Calculated properties

Zr3TiSe8 [Amm2] | HSEsol | calculated Eg: 1.23 eV
GeSc2Se2Te2 [I-4m2] | PET-OMat-S (machine-learned potential) | volume per atom: 26.5 Å3/atom
Ag2PbAsI [P3m1], +1.5% biaxial strain in the (0001) plane, other dimensions held | DFT-PBEsol | energy difference ΔE with respect to the unstrained lattice: 3.471 meV/atom | half-trace of the in-plane stress tensor (compression negative): 1.357 GPa
BaSrCuO3 [Imm2] | SevenNet-0+D3(BJ) (machine-learned potential) (remark: without LO-TO splitting) | ω_max(Γ): 482 cm-1
WSi [P-6m2] | DFT-PBEsol (remark: without LO-TO splitting) | ω_max(Γ): 412 cm-1
In2PBr [P-6m2], constrained to the In2PCl lattice | rev-vdW-DF2 | mean NN distance: 2.724 Å | mean Br-site bond distance (CN = 3): 2.960 Å
GdAlPb [Cmcm] | PBE+U | unit cell dimension a: 4.827 Å | unit-cell edge length b: 8.556 Å | unit-cell edge length c: 15.02 Å
CsPbBr3 [Amm2] | DFT (LDA) (remark: doubtful: it includes the strain energy of another functional's geometry) | formation energy per atom: -1.51 eV per atom
As2Se3, two-dimensional structure | HSE06@PBE | E_vac − E_CBM: 4.31 eV
MoSe2, two-dimensional structure | PW91 | CBM effective mass: 0.54 mₑ
Co2NiAg [Pmm2] | DFT-PBEsol | unit cell dimension a: 2.570 Å | unit-cell edge length b: 4.183 Å | unit-cell edge length c: 4.478 Å | mass per unit volume: 9.808 g/cm3 | mean NN distance: 2.470 Å
Ag5InSnSb [Pmm2] | SCAN | calculated Eg: 0.00 eV